Computed values

r2SCAN meta-GGA run on Hf2Li6O7 (C2/c) finished: energy offset between the first and second valence bands = 0.01 eV
r2SCAN meta-GGA run on Ag2Ca3Pt (Cmmm) finished: (ρλ)_max (worst transport axis) = 13.7 ×10⁻¹⁶ Ω m²
r2SCAN meta-GGA run on AgCu2F8Ru (P-1) finished: C44 = 19.7 GPa, C55 = 12.8 GPa, C66 = 39.9 GPa, C14 = 1.1 GPa, C15 = -3.8 GPa, C16 = -10.0 GPa
r²SCAN+U run on Cu3O12Ru4 (Im-3) finished: N(EF) = 0.25 per eV per atom